Q: What does the study of doping limits (r2SCAN, against HSE06's band edges) give for As4 Ga2 Si1 Zn1 (I-42m)?
A: The n-type doping limit below the CBM is 0.714 eV and the lowest Fermi level attainable by p-type doping, referenced to the VBM is 0.00 eV.

Task: estimate the the study of doping limits (r2SCAN, against HSE06's band edges) result for Al1 Ba3 Sb3 (Cmce).
Answer: n-type doping limit below the CBM -0.16 eV and lowest Fermi level attainable by p-type doping, referenced to the VBM -0.04 eV